crystal; space group; theory; heat of formation [eV atom⁻¹]; lab value
tetragonal Ba3Tm2O5Cl2; I4/mmm; r²SCAN; -3.4; -
monoclinic Cs2KAlO3; C2/m; r²SCAN; -2.1; -
tungsten aluminum boride MAB phase; -; r²SCAN; -0.3; -
cubic Dy6Ni16Si7; Fm-3m; r²SCAN; -0.7; -
tetragonal LaCoSi; P4/nmm; GGA-PBEsol; -0.7; -
tetragonal Pt5TlP; P4/mmm; r²SCAN; -0.3; -
orthorhombic LiHf2Os3Si3; Amm2; r²SCAN; -0.7; -
cubic ordered BaHf0.5Zr0.5O3; Fm-3m; r²SCAN; -3.6; -
orthorhombic LaOs2C2; Fddd; r²SCAN; 0.0; -
trigonal ThAl2Si2; P-3m1; r²SCAN; -0.3; -
tetragonal Pt6Pb2P; I4/mmm; GGA-PBE; -0.2; -
rhombohedral AcGaO3; R-3c; r²SCAN; -3.0; -
NiAs-type PtSn; -; r²SCAN; -0.6; formation enthalpy -117 kJ/mol (NiAs type, 298 K)
orthorhombic Pd4PbGeAs2; Imm2; r2SCAN+rVV10; -0.4; -
Gd3Ni2B2N3; I4/mmm; r²SCAN; -1.3; -
tetragonal La2Be2SiO7; P-421m; r²SCAN; -3.4; -
tetragonal potassium tetrafluorozincate; I4/mmm; r²SCAN; -2.9; -
triclinic Na9Li19Si7O28; P1; r²SCAN; -2.5; -
rhombohedral SmZnPO; R-3m; r²SCAN; -2.1; -
TiNbPd8; Pmm2; r²SCAN; -0.5; -
rhombohedral aluminum orthovanadate; R-3; r2SCAN+rVV10; -2.8; -
tetragonal Ca2LaSiN; P4/mmm; r2SCAN+rVV10; -1.0; -
monoclinic zinc thioaluminate; P21/m; r2SCAN+rVV10; -1.2; -
tetragonal NpGe2Si; P4/mmm; r²SCAN; -0.3; -